First-principles data

Na2InGaGe4N8 [Pc], (010) surface by r2SCAN+rVV10 -> semilocal ionisation energy 5.18 eV, semilocal electron affinity 3.21 eV
MgBe2N2 [P-3m1], (01-11) surface by r2SCAN+rVV10 -> semilocal ionisation energy 4.09 eV, semilocal electron affinity -0.67 eV